According to r²SCAN, TiAu2 (101) [I4/mmm, tetragonal] (6.3 Å film) has an avg. NN distance rNN of 2.676 Å, a slab thickness d between the centres of the outermost atoms of 5.412 Å and a shortest interatomic contact of 2.667 Å. At the PBEsol level, In3Se2 (100) [Fdd2, orthorhombic] (6.1 Å film) shows an avg. NN distance rNN of 2.717 Å, a slab thickness d between the centres of the outermost atoms of 5.637 Å and a shortest interatomic contact of 2.646 Å. At the r²SCAN level, the (101) surface of MgZr5Zn4 [P4/mmm] (13.0 Å film) shows an avg. NN distance rNN of 2.855 Å, a slab thickness d between the centres of the outermost atoms of 12.26 Å and a shortest interatomic contact of 2.769 Å. At the r²SCAN level, the (11-20) surface of Ca2RhAl [R3m] (4.2 Å film) shows an avg. NN distance rNN of 2.586 Å, a slab thickness d between the centres of the outermost atoms of 3.067 Å and a shortest interatomic contact of 2.373 Å. According to r²SCAN, Ga2Sn2Bi (101) [I4/mmm, tetragonal] (7.5 Å film) has an avg. NN distance rNN of 2.782 Å, a slab thickness d between the centres of the outermost atoms of 6.764 Å and a shortest interatomic contact of 2.633 Å. At the PBEsol level, Co2GaAl (110) [Fm-3m, cubic] (10.0 Å film) shows an avg. NN distance rNN of 2.416 Å, a slab thickness d between the centres of the outermost atoms of 8.333 Å and a shortest interatomic contact of 2.365 Å. At the r²SCAN level, Rh5Sn (010) [C2/m, monoclinic] (3.9 Å film) shows an avg. NN distance rNN of 2.608 Å, a slab thickness d between the centres of the outermost atoms of 2.610 Å and a shortest interatomic contact of 2.564 Å. According to r²SCAN, the (11-20) surface of SrLaPt2As2 [P-3m1] (8.6 Å film) has an avg. NN distance rNN of 2.663 Å, a slab thickness d between the centres of the outermost atoms of 6.871 Å and a shortest interatomic contact of 2.438 Å. At the r²SCAN level, CoMoAs2 (10-10) [P6_3/mmc, hexagonal] (14.8 Å film) shows an avg. NN distance rNN of 2.380 Å, a slab thickness d between the centres of the outermost atoms of 14.00 Å and a shortest interatomic contact of 2.274 Å. According to r²SCAN, Ni5Ga6 (001) [Immm, orthorhombic] (5.9 Å film) has an avg. NN distance rNN of 2.436 Å, a slab thickness d between the centres of the outermost atoms of 4.249 Å and a shortest interatomic contact of 2.384 Å. According to r²SCAN, CuTiGe (010) [Pnma, orthorhombic] (7.6 Å film) has an avg. NN distance rNN of 2.443 Å, a slab thickness d between the centres of the outermost atoms of 6.052 Å and a shortest interatomic contact of 2.298 Å. According to HSE06, Cd5S2Se3 (100) [Imm2, orthorhombic] (6.3 Å film) has an avg. NN distance rNN of 2.540 Å, a slab thickness d between the centres of the outermost atoms of 4.696 Å and a shortest interatomic contact of 2.471 Å. According to r²SCAN, the (101) surface of Ta2Ru [P4/mmm] (12.1 Å film) has an avg. NN distance rNN of 2.676 Å, a slab thickness d between the centres of the outermost atoms of 10.80 Å and a shortest interatomic contact of 2.514 Å. According to r²SCAN, Ag3Sn4 (001) [C2/m, monoclinic] (11.1 Å film) has an avg. NN distance rNN of 2.827 Å, a slab thickness d between the centres of the outermost atoms of 8.962 Å and a shortest interatomic contact of 2.798 Å. At the r²SCAN level, the (11-20) surface of V4GeSiN2 [P-6m2] (4.4 Å film) shows an avg. NN distance rNN of 2.047 Å, a slab thickness d between the centres of the outermost atoms of 3.264 Å and a shortest interatomic contact of 1.846 Å. According to HSE06, BaSr4Au2O8 [I4/mmm] has an avg. NN distance rNN of 2.201 Å, a lattice parameter along the a axis of 8.432 Å, a cell parameter along the c axis of 6.597 Å, an average nearest-neighbor distance around Ba (CN = 8) of 2.728 Å and an average nearest-neighbor distance around Sr (CN = 8) of 2.696 Å.